Calculated properties

crystal; symmetry; system; method; remark; D(E) averaged from about 0.2 eV below to about 0.2 eV above E_F [states/eV per atom]
FePSe3; R-3, no. 148; under 3 GPa pressure; DFT-LDA; doubtful; 0.575